With HSE06+D3, we obtain for a sheet of monoclinic ordered HfS$_{1.5}$Te$_{0.5}$ (space group Pm) (thickness 1 layer) a cleaving energy of 0.23 J/m².
Calculations on the orthorhombic Al$_3$CuRu$_2$(010) surface (space group Cmmm) (thickness t = 6.2 Å) with MACE-MPA-0 (machine-learned potential) yield a surface energy γ of 1.91 J/m².
With DFT-HSE06, we obtain for the tetragonal Al$_2$CuAgSe$_4$(100) surface (space group I$\bar{4}$2m) (thickness t = 14.0 Å) a surface energy γ of 0.90 J/m².
With DFT-PBEsol, we obtain for the cubic AlFeMnW(110) surface (space group F$\bar{4}$3m) (thickness t = 10.3 Å) a WF of 4.99 eV.
Calculations on a K-for-Sr substitution (K$_{Sr}$) in tetragonal Ga$_{10}$PdSr$_2$ (space group I4/mmm) (site fraction 1/4) with DFT-HSE06 yield a substitution energy E$_{sub}$ of 1.54 eV.
With DFT-r2SCAN, we obtain for the neutral Ga vacancy (V$_{Ga}$) (12-fold site) in tetragonal Ga$_5$CoU (space group P4/mmm) (28-atom supercell, referenced to the pure elements) (remark: doubtful: it includes the strain energy of another functional's geometry) a defect formation energy of 0.63 eV.
With PET-OMAD-S (machine-learned potential), we obtain for the neutral Cu vacancy (V$_{Cu}$) (6-fold site) in rhombohedral Cu$_3$Ag$_7$ (space group R$\bar{3}$m) (40-site supercell, μ_Cu at the Cu-rich limit) a defect formation energy of 1.24 eV.
With DFT-r2SCAN, we obtain for Fe substituting for Mn (4-fold site) in Mn5NiS8 (space group I-4m2) (1 in 10) a density of states within about 0.4 eV of the Fermi energy of 0.388 states/eV per atom, a spin polarisation of the electronic states near the Fermi level of 91.89 %, a total spin magnetic moment of the cell of 19 Bohr magnetons and a maximum local spin moment of 4.085 Bohr magnetons.
With BEEF-vdW, we obtain for the tetragonal Pt$_2$CoFe(100) surface (space group I4/mmm) (thickness t = 5.7 Å) a density of states within about 0.2 eV of the Fermi energy of 1.115 states/eV per atom, a spin polarisation of the electronic states near the Fermi level of -66.32 % and a maximum local spin moment of 3.184 Bohr magnetons.
With HSE12+SOC, we obtain for a neutral Ti-on-Ta antisite defect (Ti$_{Ta}$) (site 2 of 2) in triclinic TiNb$_2$Ta$_3$C$_6$ (space group P$\bar{1}$) (periodic cell with 24 atoms) a density of states within about 0.4 eV of the Fermi energy of 0.263 states/eV per atom.
With DFT-HSE06, we obtain for tetragonal CuFeO (space group P4/nmm) (remark: not the ground state) a density of states within about 0.2 eV of the Fermi energy of 0.224 states/eV per atom, a spin polarisation of the electronic states near the Fermi level of -47.27 % and a maximum local spin moment of 3.745 Bohr magnetons.
With HISS+SOC, we obtain for the trigonal Sr$_3$P$_2$(10$\bar{1}$0) surface (space group P$\bar{3}$m1) (thickness t = 17.6 Å) a VBM depth below vacuum of 3.87 eV.
Calculations on a Ti-for-Sc substitution (Ti$_{Sc}$) in tetragonal ScSrSb (space group I4/mmm) (site fraction 1/10) with r2SCAN+rVV10 (remark: doubtful: it includes the strain energy of another functional's geometry) yield a substitution energy E$_{sub}$ of -0.48 eV.
Calculations on the neutral La vacancy (V$_{La}$) (next to 5 Al, 4 Au and 2 La) in monoclinic Al$_3$AuLa$_3$ (space group C2/m) (periodic cell with 42 atoms) with DFT-PBEsol yield an average outward breathing displacement of the defect's nearest neighbours of -0.103 angstrom and a maximum displacement of a host atom from its unrelaxed position of 0.457 angstrom.
With DFT-r2SCAN, we obtain for the orthorhombic Ag$_5$Pd$_6$Mg(010) surface (space group Cmmm) (thickness t = 18.0 Å) a surface energy γ of 1.31 J/m².
Calculations on monoclinic Bi$_2$SnBa$_2$ (space group C2/m) with DFT-r2SCAN yield a V/N of 40.1 Å³ per atom.